Formula	Space group	System	Functional	Remark	Result
hexagonal diamond Si	P63/mmc	(11-20) surface, 7.6 Å film, hydrogen-capped	HSE06	-	electron affinity 2.99 eV
In₄PAs₂Sb	Pmm2, orthorhombic	-	PBEsol+D3(BJ)	-	energy of formation -0.09 eV per atom
Cr2O5	Pmmn	sheet, 1 layer	revPBE	doubtful: it includes the strain energy of another functional's geometry	energy of formation -1.66 eV per atom
AlNi	P4/mmm, tetragonal	-	GGA-PBEsol	-	density of states within about 0.4 eV of the Fermi level 0.435 states/eV per atom; Drude plasma energy (mean over directions) 7.222 eV; Drude plasma energy (in the basal plane) 7.277 eV; Drude plasma energy (along c) 7.112 eV; resistivity times mean free path, ρλ (mean over directions) 7.257 10⁻¹⁶ Ω m²; resistivity times mean free path, ρλ (in the basal plane) 7.233 10⁻¹⁶ Ω m²
LiPd₂Sn	Fm3̄m, cubic	cobalt substituting for palladium, on 1 of 16 sublattice sites	r²SCAN	-	density of states within about 0.4 eV of the Fermi level 0.356 states/eV per atom; spin polarisation near the Fermi level 1.28 %; net spin moment of the cell 1.955 μB; largest spin moment on one atom 1.757 μB
SnSi₂	P3m1, trigonal	(112̄0) face, H-capped slab of thickness 4.1 Å	HSE06@PBE	-	calculated band gap 2.68 eV
ZrGeO4	I41/a	(001) surface, 13.2 Å film	optB88-vdW	-	ionization potential 7.65 eV
ferroelectric NaNO₂	-	(010) face, 8.1 Å thick layer	r²SCAN	-	surface energy 0.45 J/m²
TaNbWS₆	Cm, monoclinic	freestanding sheet, N = 2 layers	r2SCAN+rVV10	doubtful	electron affinity 5.91 eV
Ba₂FeNbO₆	P4/mmm, tetragonal	neutral copper interstitial, vs. pure elements, 30 atoms/cell	r2SCAN+rVV10	not the ground state; doubtful: it includes the strain energy of another functional's geometry	defect formation energy 4.07 eV
IrCoNiSi6	Imm2	neutral Co interstitial, 36-atom cell, from the pure elements	GGA-PBEsol	-	defect formation energy -0.19 eV
W	Im-3m	(111) surface, 7.4 Å film	LDA	-	density of states within about 0.2 eV of the Fermi level 0.947 states/eV per atom